Computed values

At the PBEsol+D3(BJ) level, ordered In0.25Al0.25Ga0.5P0.75As0.25 in Pm, No. 6 (remark: doubtful: it includes the strain energy of another functional's geometry) shows an enthalpy of mixing ΔH_mix from the Pm end members InGa3P3As and InAl3P3As of -1.849 meV/atom.